Computed values

According to r2SCAN, SrRu₂Ga₃ (space group Cmcm) has an unscreened free-electron (Drude) plasma energy of 3.36 eV, a minimum Drude plasma frequency over polarization directions of 2.46 eV, a lowest bulk plasmon energy of 14.67 eV, a plasmonic quality factor −ε_1/ε_2 at 633 nm of 0.50, a solar absorptance at zero transmittance of 41 % and a fraction of daylight transmitted by a 10-nm-thick film of 43 %.